Calculated properties

crystal & symmetry & theory & electron effective mass m* [m0] \\
\hline
NaIrS2 & P-3m1 & PBEsol & 0.37 \\